| Compound | Symmetry | Case | Functional | Remark | Result |
|---|---|---|---|---|---|
| ordered AlAs0.5Sb0.5 | Pm, No. 6 | Zn_Al defect (site 1 of 6), substitution level 1/12 | optB88-vdW | doubtful: it includes the strain energy of another functional's geometry | ΔE_sub 1.09 eV |
| Bi2In2Te5S | Pm, No. 6 | - | HSE06+D3(BJ) | doubtful | ΔH_mix relative to BiInS3 (R3m) and BiInTe3 (R3m) 11.45 meV atom⁻¹ |
| Y3Ni2AuIn3 | P-62m | (10-10) surface, 6.5 Å film | DFT (PBEsol) | doubtful | electronic DOS in a window of about ±0.2 eV centered on the Fermi energy 0.935 states/eV per atom |
| Sn2Ge3SiC2 | Pm, No. 6 | - | hybrid DFT (HSE06) | - | electronic DOS in a window of about ±0.4 eV centered on the Fermi energy 0.138 states/eV per atom |